## SnSi2 in Imm2, +1.12% shear strain between [010] and [001]
r2SCAN results
remark: doubtful: the k-points may have missed a band edge, or a crossing of bands
me*: 0.24 mₑ

## HfSi₂C₃ in P3m1
LDA results
remark: doubtful
me*: 0.66 mₑ

## TiO₂ in P6₄22, -1% biaxial strain in the (0001) plane
LDA results
me*: 1.12 mₑ
experiment: unstrained TiO2 (anatase, I41/amd): electron mass 1 m_e (approximate)

## YInGa2O6 in P-3m1, +1.5% biaxial strain in the (0001) plane
PBEsol results
me*: 0.29 mₑ

## Ge4N4OS in Cm
vdW-DF-cx results
me*: 0.32 mₑ

## Al₅InN₆ in Cm, +1.2% biaxial strain in the (100) plane
vdW-DF-cx results
me*: 0.30 mₑ

## PbSiC₂ in R3m
PBE results
me*: 0.27 mₑ

## NbNaCl₆, 2D sheet
PBEsol results
me*: 1.82 mₑ

## SnGeSTe in R3m
revTPSS results
remark: doubtful: the gap is so narrow that the bands may be inverted
me*: 0.15 mₑ

## GeHf₅N₈ in I4̄, -2.25% biaxial strain in the (001) plane
mBJ results
me*: 0.79 mₑ

## double perovskite AgCs₂AsCl₆
PBEsol results
me*: 0.33 mₑ

## GaAlPSb in R3m
PBE results
remark: doubtful: the gap is so narrow that the bands may be inverted
me*: 0.14 mₑ